Simulation summary

amorphous Ga-Zn oxide (Ga:Zn = 1:2), O atom (bonded to 3 Ga; 3.47 Å from the defect) at an O vacancy (charge +2; the missing O was bonded to 1 Ga and 2 Zn; nearest metals Zn at 1.7 Å, Ga at 2.6 Å, Zn at 3.1 Å, Zn at 3.2 Å and Ga at 3.3 Å) / r2SCAN (remark: not checked against measurements; a learned potential made the glass; without the cell's charged background, about 0.2 eV higher per unit of positive charge; with the core hole its sign may differ) / initial-state O 1s core-level binding energy shift relative to the O average in the defect-free film 0.69 eV / ΔEB(O 1s, initial state) with respect to the same site in the defect-free cell 0.54 eV
amorphous InGaZnO4 of low density (5.53 g/cm³), O atom (bonded to 1 In, 1 Ga and 1 Zn; 3.30 Å from the defect) at an O vacancy with one H 2.7 Å away (charge -1; as H on metal; the missing O was bonded to 2 In and 1 Zn; the metals nearest to the vacant site are Zn at 1.7 Å, In at 1.7 Å, In at 2.3 Å, Zn at 3.2 Å and In at 3.3 Å) / r2SCAN (remark: not checked against measurements; a learned potential made the glass; metals trap two of the electrons, and in HSE06 such forms are almost never as stable as charge +1; without the cell's charged background, about 0.2 eV higher per unit of positive charge; with the core hole its sign may differ) / initial-state O 1s core-level binding energy shift relative to the O average in the defect-free film -0.31 eV / ΔEB(O 1s, initial state) with respect to the same site in the defect-free cell -0.13 eV
amorphous oxide of In and Zn in the atomic ratio 1:2, O atom (bonded to 2 In and 2 Zn; 3.96 Å from the defect) at an O vacancy (charge 0; the missing O was bonded to 2 In and 1 Zn; nearest metals Zn at 1.6 Å, In at 1.7 Å, In at 1.8 Å, In at 3.3 Å and Zn at 3.6 Å) / r2SCAN (remark: not checked against measurements; a learned potential made the glass; with the core hole its sign may differ) / initial-state O 1s core-level binding energy shift relative to the O average in the defect-free film 0.16 eV / ΔEB(O 1s, initial state) with respect to the same site in the defect-free cell 0.06 eV
amorphous form of Ga2O3, O atom (bonded to 3 Ga; 2.47 Å from the defect) at interstitial H (charge -1; as a hydroxyl; nearest metals Ga at 2.4 Å, Ga at 2.4 Å, Ga at 2.6 Å, Ga at 2.6 Å and Ga at 2.6 Å) / r2SCAN (remark: not checked against measurements; a learned potential made the glass; metals trap two of the electrons; includes a lasting rearrangement of the glass; without the cell's charged background, about 0.2 eV higher per unit of positive charge; with the core hole its sign may differ) / initial-state O 1s core-level binding energy shift relative to the O average in the defect-free film 0.19 eV / ΔEB(O 1s, initial state) with respect to the same site in the defect-free cell -0.47 eV
amorphous oxide of Ga and Zn in the atomic ratio 1:5, O atom (bonded to 4 Zn; 3.42 Å from the defect) at an O vacancy holding two H (charge 0; as two H on metals; the missing O was bonded to 1 Ga and 3 Zn; nearest metals Zn at 1.6 Å, Ga at 2.0 Å, Zn at 2.2 Å, Zn at 2.3 Å and Ga at 3.3 Å) / r2SCAN (remark: not checked against measurements; a learned potential made the glass; with the core hole its sign may differ) / initial-state O 1s core-level binding energy shift relative to the O average in the defect-free film 0.20 eV / ΔEB(O 1s, initial state) with respect to the same site in the defect-free cell -0.19 eV
amorphous indium gallium zinc oxide with an atomic ratio of In:Ga:Zn = 10:1:1, O atom (bonded to 4 In; 2.99 Å from the defect) at an O vacancy holding one H (charge -1; as H on metal; the missing O was bonded to 2 In and 1 Ga; nearest metals In at 1.6 Å, In at 2.1 Å, Ga at 2.4 Å, Zn at 3.6 Å and In at 3.9 Å) / r2SCAN (remark: not checked against measurements; a learned potential made the glass; it may ionize in a larger cell; metals trap two of the electrons, and in HSE06 such forms are almost never as stable as charge +1; without the cell's charged background, about 0.2 eV higher per unit of positive charge; with the core hole its sign may differ) / initial-state O 1s core-level binding energy shift relative to the O average in the defect-free film 0.32 eV / ΔEB(O 1s, initial state) with respect to the same site in the defect-free cell -0.02 eV
amorphous oxide of In and Zn in the atomic ratio 2:1, O atom (bonded to 3 In; 3.35 Å from the defect) at interstitial H (charge +1; as a hydroxyl; nearest metals Zn at 2.3 Å, In at 2.6 Å, In at 2.7 Å, In at 2.8 Å and In at 3.0 Å) / r2SCAN (remark: not checked against measurements; a learned potential made the glass; without the cell's charged background, about 0.2 eV higher per unit of positive charge; with the core hole its sign may differ) / initial-state O 1s core-level binding energy shift relative to the O average in the defect-free film -0.07 eV / ΔEB(O 1s, initial state) with respect to the same site in the defect-free cell -0.02 eV
amorphous form of In2O3, O atom (of a hydroxyl; neighbours In at 2.12 Å (which has 5 O), In at 2.19 Å (6 O); H at 0.988 Å; 0.99 Å from the defect) at interstitial H (charge +1; as a hydroxyl; nearest metals In at 2.5 Å, In at 2.6 Å, In at 2.7 Å, In at 2.8 Å and In at 3.0 Å) / r2SCAN (remark: not checked against measurements; a learned potential made the glass; without the cell's charged background, about 0.2 eV higher per unit of positive charge; with the core hole its sign may differ) / initial-state O 1s core-level binding energy shift relative to the O average in the defect-free film 0.63 eV / ΔEB(O 1s, initial state) with respect to the same site in the defect-free cell 1.40 eV
amorphous indium gallium zinc oxide with an atomic ratio of In:Ga:Zn = 2:3:1, O atom (bonded to 2 In and 1 Ga; 2.97 Å from the defect) at an O vacancy holding one H (charge -1; as H on metal; the missing O was bonded to 2 In and 2 Ga; nearest metals Ga at 1.8 Å, In at 2.4 Å, Ga at 2.5 Å, In at 3.1 Å and In at 3.3 Å) / r2SCAN (remark: not checked against measurements; a learned potential made the glass; it may ionize in a larger cell; metals trap two of the electrons, and in HSE06 such forms are almost never as stable as charge +1; without the cell's charged background, about 0.2 eV higher per unit of positive charge; with the core hole its sign may differ) / initial-state O 1s core-level binding energy shift relative to the O average in the defect-free film 0.06 eV / ΔEB(O 1s, initial state) with respect to the same site in the defect-free cell -0.24 eV
amorphous oxide of In and Ga in the atomic ratio 3:1, O atom (bonded to 3 In and 1 Ga; 3.62 Å from the defect) at interstitial H (charge -1; as a hydroxyl; nearest metals In at 2.5 Å, In at 2.5 Å, In at 2.6 Å, In at 2.8 Å and In at 3.2 Å) / r2SCAN (remark: not checked against measurements; a learned potential made the glass; metals trap two of the electrons, and in HSE06 such forms are almost never as stable as charge +1; includes a lasting rearrangement of the glass; without the cell's charged background, about 0.2 eV higher per unit of positive charge; with the core hole its sign may differ) / initial-state O 1s core-level binding energy shift relative to the O average in the defect-free film 0.07 eV / ΔEB(O 1s, initial state) with respect to the same site in the defect-free cell 0.07 eV
amorphous indium gallium zinc oxide with an atomic ratio of In:Ga:Zn = 3:1:1, O atom (bonded to 2 In and 1 Zn; 3.13 Å from the defect) at interstitial H (charge -1; as H on metal; nearest metals In at 1.9 Å, In at 1.9 Å, Ga at 3.2 Å, Ga at 3.3 Å and Ga at 3.3 Å) / r2SCAN (remark: not checked against measurements; a learned potential made the glass; usually not the lowest form at this charge; without the cell's charged background, about 0.2 eV higher per unit of positive charge; with the core hole its sign may differ) / initial-state O 1s core-level binding energy shift relative to the O average in the defect-free film -0.45 eV / ΔEB(O 1s, initial state) with respect to the same site in the defect-free cell -0.11 eV
amorphous indium gallium zinc oxide with an atomic ratio of In:Ga:Zn = 1:2:1, O atom (bonded to 1 In, 1 Ga and 1 Zn; 3.12 Å from the defect) at interstitial H (charge -1; as H on metal; nearest metals Zn at 1.7 Å, Ga at 1.9 Å, Zn at 2.4 Å, Ga at 2.5 Å and In at 3.4 Å) / r2SCAN (remark: not checked against measurements; a learned potential made the glass; usually not the lowest form at this charge; without the cell's charged background, about 0.2 eV higher per unit of positive charge; with the core hole its sign may differ) / initial-state O 1s core-level binding energy shift relative to the O average in the defect-free film -0.68 eV / ΔEB(O 1s, initial state) with respect to the same site in the defect-free cell -0.25 eV